Fe (No. 229), cleavage through a sheet of Sn on Fe sites in the (110) plane, 4.55 Sn atoms/nm² (1 per 4 primitive surface cells), charge-neutral supercell, cleaved between atomic layers 1.97 Å apart
functional: RPBE on rescaled PBEsol geometries
remark: not checked against measurements
change in the rigid work of separation per Sn atom (from the pure crystal's): -1.32 eV
peak traction (in rigid separation, estimated at PBEsol's peak opening): 25.8 GPa
relative change in the peak traction (from the pure crystal's, estimated at PBEsol's peak opening): -14.5 %

Co (P63/mmc), cleavage through a sheet of Sn on Co sites in the (0001) plane, 4.78 Sn per nm² or 1 per 4 primitive cells of the plane, neutral cell, cut between atomic planes 1.98 Å apart
functional: PBEsol
remark: not checked against measurements
change in the rigid work of separation per Sn atom (from the pure crystal's): -1.36 eV
peak traction (in rigid separation): 30.0 GPa
relative change in the peak traction (from the pure crystal's): -17.4 %

Au (No. 225), cleavage through a sheet of Sn on Au sites in the (111) plane, 3.39 Sn atoms/nm² (1 per 4 primitive surface cells), charge-neutral supercell, cleaved between atomic layers 2.38 Å apart
functional: RPBE on rescaled r2SCAN geometries
remark: not checked against measurements
change in the rigid work of separation per Sn atom (from the pure crystal's): -0.54 eV
peak traction (in rigid separation, estimated at r2SCAN's peak opening): 7.28 GPa
relative change in the peak traction (from the pure crystal's, estimated at r2SCAN's peak opening): -25.4 %